Simulation summary

compound  case  method  energy of the S = 0 state relative to the S = 1 state [kJ mol⁻¹]
gaseous Ni(thd)2(C7H18N2) (C7H18N2 has SMILES CN(C)CCCN(C)C)  from the crystal with space group P21/c, 4 formula units per primitive cell, an ordered model of a disordered crystal  r²SCAN on an unrelaxed geometry taken from a crystal  174